DFT results

C substituting for Si at the Σ3 (111)[1-10] symmetric tilt grain boundary in diamond-cubic Si, charge 0, one solute atom per 1.16 nm² / r²SCAN (remark: not checked against measurements) / segregation energy from a substitutional site in bulk Si (negative if bound) (most stable site): 0.16 eV
gas-phase reaction Ta(CH$_{3}$O)$_{4}$(OH) + H$_{2}$O → Ta(CH$_{3}$O)$_{3}$(OH)$_{2}$ + CH$_{3}$OH / PBE0-D3(BJ)//ωB97X-D3(BJ) (remark: the same calculation in ωB97M-V missed its lab check on activation energies; the saddle lies below the separated products) / activation enthalpy at 298 K (from separated reactants, singlet path): -16.7 kJ/mol